With SCAN, we obtain for HBr [I4mm, no. 107] (remark: doubtful: it includes the strain energy of another functional's geometry) a total energy with respect to the Cmc21 structure of 33.21 meV atom⁻¹.